formula & symmetry & system & method & remark & transverse orbital magnetoresistance Δρ/ρ at Bλ = 100 T nm (averaged over three axes) [%] & transverse orbital magnetoresistance Δρ/ρ at Bλ = 1000 T nm (averaged over three axes) [%] & orbital magnetoresistance with field parallel to current (average of three axes, B times mean free path = 100 T nm) [%] & orbital magnetoresistance with field parallel to current (average of three axes, B times mean free path = 1000 T nm) [%] \\
\hline
BiO$_4$Pd$_2$ & P-1 & r2SCAN-relaxed structure, a < b < c & PBEsol + Boltzmann transport with a constant mean free path & not checked against measurements; it has a gap, or nearly one, in some functional, so may be no metal & 1.4 & 48 & 0.85 & 24 \\
Al$_3$Hf$_2$ & Fdd2 & r²SCAN meta-GGA geometry, axes labelled b, a, c from longest to shortest & LAK + Boltzmann transport with a constant mean free path & not checked against measurements & 1.6 & 44 & 0.59 & 16 \\
Ni$_2$Sb$_2$Sr & I4/mmm & structure optimized with r2SCAN & PBEsol + Boltzmann transport with a constant mean free path & not checked against measurements & 0.75 & 25 & 0.17 & 6.3 \\
PtTe2 & P-3m1 & r2SCAN structure & LAK + Boltzmann transport with a constant mean free path & not checked against measurements; without dispersion, so weakly bound layers or chains may lie too far apart & 1.9 & 68 & 1.4 & 50 \\